MS-PBEl predicts that Cr substituting for Nb in A15 Nb3Pt in Pm-3n (1 in 24) (remark: doubtful: it includes the strain energy of another functional's geometry) has a substitutional energy of 0.66 eV. HSE06 predicts that chlorine substituting for bromine (ClBr) in CsBeBr<sub>3</sub> in No. 160 (sublattice concentration 1/27) (remark: doubtful: it relaxed to a cell whose proportions differ from the given one's by over 8%) has a substitutional energy of -0.46 eV.